Simulation summary

| formula | space group | functional | TCR at 300 K [% per K] | volume resistivity at 77 K [uOhm cm] | ρ_wire (8 nm, 300 K, best of three axes) [uOhm cm] | current-weighted carrier mean free path ℓ (300 K) [nm] | transport relaxation time τtr (Drude model, 300 K) [fs] | electronic heat conductivity λe at 300 K by the Wiedemann–Franz–Lorenz law [W/mK] |
|---|---|---|---|---|---|---|---|---|
| PaPt3 | P63/mmc | PBEsol + spin-orbit coupling | 0.34 | 7.0 | 55 | 7.2 | 15 | 22 |